Task: estimate the TASK result for a V_O defect in the vicinity of the polar-face 4H-SiC/nitrided SiO₂ interface (interface 1: nitrided SiO₂/4H-SiC(0001), Si face, depth into amorphous SiO₂: 0.9 Å, site coordination: 2 Si) (remark: one site in one model; one charge is only metastable; the same calculation in HSE06 missed its lab check).
Answer: (+2/+1) charge transition level above the VBM of 4H-SiC -0.06 eV, (+2/0) charge transition level above the VBM of 4H-SiC -0.24 eV and (+1/0) charge transition level above the VBM of 4H-SiC -0.41 eV